Computed values

| crystal | system | theory | remark | O-O bond length [Å] | highest harmonic wavenumber of the defect's atoms, with the host held [cm-1] | mean Bader charge of that O [e] |
|---|---|---|---|---|---|---|
| interstitial oxygen in amorphous indium gallium zinc oxide (In:Ga:Zn = 1:2:1) | charge 0, as a peroxide ion, with O bonded to Ga at 1.93 Å, Zn at 2.11 Å, and O bonded to Ga at 1.93 Å, In at 2.23 Å | r2SCAN | a learned potential made the glass | 1.493 | 863 | -0.71 |
| interstitial O in amorphous InGaZnO4 (cooled at 270 K/ps) | charge 0, as a peroxide ion, with O bonded to Ga at 1.95 Å, Zn at 2.02 Å, and O bonded to Zn at 1.95 Å, In at 2.15 Å | r2SCAN | a learned potential made the glass | 1.475 | 910 | -0.70 |
| interstitial oxygen in amorphous In2O3 | charge 0, as a peroxide ion, with O bonded to In at 2.21 Å, In at 2.45 Å, In at 2.57 Å, and O bonded to In at 2.18 Å, In at 2.23 Å | r2SCAN | a learned potential made the glass | 1.478 | 872 | -0.71 |
| intact O2 molecule in the interstitial space of amorphous In–Ga–Zn oxide (In/Ga/Zn = 3/1/2) | q = 0, O2 (triplet), no M–O bonds (M = metal) | r2SCAN | a learned potential made the glass | 1.213 | 1499 | -0.09 |
| intact O2 molecule in the interstitial space of amorphous In–Ga–Zn oxide (In/Ga/Zn = 1/3/6) | charge -2, as a peroxide ion, with O bonded to Zn at 1.93 Å, Zn at 2.20 Å, Zn at 2.44 Å, and O bonded to Ga at 2.02 Å, Zn at 2.17 Å, Zn at 2.19 Å | r2SCAN | a learned potential made the glass | 1.507 | 831 | -0.72 |
| hole-induced peroxide defect (self-trapped holes, net charge +2) in amorphous In-Ga-Zn oxide of atomic ratio In:Ga:Zn = 2:3:1 | charge +2, as a peroxide ion, with O bonded to Ga at 1.92 Å, Ga at 2.06 Å, In at 2.18 Å, and O bonded to Ga at 1.90 Å, In at 2.42 Å | r2SCAN | a learned potential made the glass; the holes would rather be in the valence band | 1.525 | 825 | -0.72 |
| peroxo defect of charge +2 arising from hole self-trapping in noncrystalline In-Ga oxide (In:Ga molar ratio 2:1) | charge +2, as a peroxide ion, with O bonded to Ga at 1.92 Å, In at 2.37 Å, and O bonded to Ga at 1.91 Å | r2SCAN | a learned potential made the glass | 1.495 | 860 | -0.72 |
| interstitial oxygen in amorphous indium gallium zinc oxide (In:Ga:Zn = 4:1:1) | charge 0, as a peroxide ion, with O bonded to In at 2.21 Å, In at 2.24 Å, and O bonded to In at 2.16 Å, In at 2.19 Å, In at 2.36 Å | r2SCAN | a learned potential made the glass | 1.515 | 838 | -0.73 |
| O_i in a-Ga-Zn-O (Ga:Zn = 2:1) | charge 0, as a peroxide ion, with O bonded to Ga at 1.85 Å, Ga at 1.97 Å, and O bonded to Zn at 2.03 Å, Ga at 2.13 Å | r2SCAN | a learned potential made the glass | 1.480 | 868 | -0.71 |
| an interstitial O2 molecule in amorphous In-Ga-Zn oxide (In:Ga:Zn = 1:4:1) | charge -2, as a peroxide ion, with O bonded to Ga at 1.87 Å, and O bonded to Ga at 1.86 Å | r2SCAN | a learned potential made the glass | 1.479 | 896 | -0.69 |
| hole-induced peroxide defect (self-trapped holes, net charge +2) in amorphous In-Ga-Zn oxide of atomic ratio In:Ga:Zn = 1:1:2 | charge +2, as a peroxide ion, with O bonded to Zn at 1.97 Å, Zn at 2.06 Å, In at 2.29 Å, and O bonded to Zn at 2.03 Å, In at 2.32 Å, In at 2.40 Å | r2SCAN | a learned potential made the glass; the holes would rather be in the valence band | 1.521 | 798 | -0.72 |
| O_i in a-In-Ga-O (In:Ga = 3:1) | charge 0, as a peroxide ion, with O bonded to Ga at 1.95 Å, In at 2.22 Å, and O bonded to Ga at 1.93 Å, In at 2.33 Å | r2SCAN | a learned potential made the glass | 1.490 | 887 | -0.71 |